DFT results

Q: What does rVV10 give for AuC₁₂Cl₈N₅O₃ (C2, no. 5)?
A: The mean distance from the Cl site to its first shell of neighbours is 1.710 Å.